DFT results

Calculations on an O atom (bonded to 2 In and 1 Ga at 1.81 to 2.20 Å) in amorphous InGaZnO4 (cooled at 3 K/ps) (defect-free, quenched sample 4) with HSE06 on r2SCAN geometries (remark: such values missed their lab check; a learned potential made the glass) yield a ¹⁷O QCC (C_Q) of 3.69 MHz.